Computed values

H₂ on hydroxylated monoclinic HfO₂(001) with 7.6 bridging OH per nm², associative (non-dissociative) adsorption at 0.95 nm⁻²
functional: r2SCAN+rVV10
smallest interatomic distance between non-bonded adsorbate H and surface Hf atoms: 2.87 angstrom
maximum change in H–H bond length upon adsorption: 0.007 angstrom